Calculated properties

germanium diiodide, 2D sheet; LDA; valence band maximum below the vacuum level 6.01 eV
beta-lithium aluminide (Fd-3m); r²SCAN; lowest zone-center optical phonon frequency (negative if imaginary) 274.2 cm⁻¹
hcp iridium (P6_3/mmc), +1% biaxial strain in the (0001) plane; AM05+SOC; DOS within ~0.2 eV of EF 1.229 states/eV per atom
monoclinic MgMnOSe (Pm), +2% biaxial strain in the (010) plane; PBE; lattice constant a 6.396 angstrom; unit cell dimension b 3.283 angstrom; c-axis lattice parameter 6.599 angstrom; calculated density 4.569 g/cm3; nearest-neighbor distance averaged over all atoms 2.285 angstrom; shortest bond length from Mg to its first coordination sphere 2.167 angstrom
VWO5 (I4mm), on the lattice of GeWO5; LDA; DOS within ~0.2 eV of EF 0.302 states/eV per atom
tetragonal InAlP2 (P-4m2); GFN1-xTB (tight binding); elastic modulus C44 36.49 GPa; Poisson's ratio (Hill) 0.321; empirically estimated Vickers hardness 4.268 GPa; vL (polycrystal) 5.490 km s⁻¹; S-wave velocity of the polycrystalline material 2.817 km s⁻¹; Debye temperature (elastic) 326.8 K
rhombohedral Au4GaSb (R3); PBEsol; mean atomic volume 19.0 Å³ per atom
rhombohedral HoMn12B6 (R-3m); PBE; mean atomic volume 10.3 Å³ per atom